First-principles data

hexagonal LaPt5 (space group P6/mmm, no. 191), biaxial ε∥ = -1.5%, (0001) plane | DFT (PBEsol) (remark: doubtful) | density of electronic states g(E) within roughly 0.2 eV on either side of the Fermi level: 0.623 states/eV per atom